First-principles data

Compound; Symmetry; Case; Method; Maximum PM-phase persistent d-shell moment [Bohr magnetons]; Maximum instantaneous local moment of a d shell [Bohr magnetons]
FeMgF4; C2/c; (001) surface plane, 7.1 Å slab; PBEsol+DMFT; 3.924; 3.934